First-principles data

PET-MAD-S 1.6 (machine-learned potential) gives a Cl_S center (site 3 of 4) in monoclinic Hg2Zn3S4Se (Cm) (1 out of 20) an energy of substitution of -0.4 eV.